Calculations on a Mn atom occupying a Ti lattice site (Mn<sub>Ti</sub>) in Zr<sub>2</sub>TiN<sub>3</sub> (P-3m1) (on 1 of 4 sublattice sites) with PBEsol yield a spin polarisation near the Fermi level of 9.45 %. With MACE-MPA-0+D3(BJ) (machine-learned potential), we obtain for the InGa<sub>4</sub>P<sub>3</sub>As<sub>2</sub> (11-20) surface (R3m) (6.0 Å thick layer) a surface energy of 0.82 J/m2. With r²SCAN, we obtain for MgCdPI (P3m1) (under -1% of biaxial strain in the (0001) plane (on the ordered crystal's own axes)) a calculated widest gap near the Fermi level of 0.808 eV and a calculated gap between filled and empty levels of 0.808 eV. Calculations on the NiAs-type TiS (10-10) surface (11.1 Å thick layer) with PBEsol yield a density of states within about 0.2 eV of the Fermi level of 0.814 states/eV per atom. With HSE06, we obtain for the MgSc<sub>2</sub>GeO<sub>6</sub> (010) surface (P2<sub>1</sub>/c) (10.6 Å thick layer) a calculated band gap of 4.63 eV. Calculations on Cl substituting for Se (site 1 of 3) in Pb2Sn4S3Se3 (Pm) (1 in 6) with PET-OMAD-S (machine-learned potential) yield a substitution energy of -0.37 eV. With HSE03, we obtain for a nanosheet of Tl<sub>2</sub>O (R-3m) (2 layers thick) a calculated smallest direct gap of 1.215 eV. With PBE, we obtain for Pb on a lattice site (Pb<sub>Al</sub>) (site 1 of 2) in dhcp Al (P6<sub>3</sub>/mmc) ((0001)-oriented, in-plane biaxial strain of +2%, 1 of 36 sites doped) a density of states within about 0.4 eV of the Fermi level of 0.408 states/eV per atom. With HSE06@PBE, we obtain for the (001) facet of baddeleyite (ZrO<sub>2</sub>) (5.2 Å thick layer) an electron affinity of 2.44 eV. As measured, ZrO2 (phase not stated) has an electron affinity of 2.07 eV. Calculations on the cubic AlN (110) surface (F-43m) (9.3 Å thick layer) with PBE+D3 (remark: doubtful: it includes the strain energy of another functional's geometry) yield a surface energy of 2.58 J/m2. Calculations on the CSi<sub>3</sub> (11-20) surface (P3m1) (5.1 Å thick layer) with PBE yield a density of states within about 0.2 eV of the Fermi level of 0.442 states/eV per atom. With PBE+D3(BJ), we obtain for a nanosheet of As<sub>2</sub>Se<sub>3</sub> (C2/m) (layer count 1) a calculated smallest direct gap of 0.929 eV. When bulk As2Se3 (phase not stated) is measured, the smallest direct gap is 2.0 eV (single crystal, 300 K, optical absorption).